Simulation summary

Q: What does LDA (VWN) give for ZrTa4C5 (R-3m) (under 15 GPa pressure)?
A: The density of states within about 0.2 eV of the Fermi level is 0.269 states/eV per atom.

Q: What does rev-vdW-DF2 give for TaGe (F-43m)?
A: The density of states within about 0.2 eV of the Fermi level is 0.820 states/eV per atom, the mean Fermi velocity is 3.777 10⁵ m/s, the elastic constant C11 is 99.53 GPa, the elastic constant C12 is 86.11 GPa and the elastic constant C44 is -12.74 GPa.